First-principles data

| Formula | Space group | Theory | Result |
|---|---|---|---|
| As$_3$Li$_2$ | C2/m, monoclinic | DFT-PBE | formation energy from the elements -0.3 eV/atom |
| Pb$_3$S$_2$Se$_2$Zn | P3m1, trigonal | hybrid DFT (HSE06) | theoretical smallest valence-to-conduction band gap at the same k-point 2.049 eV |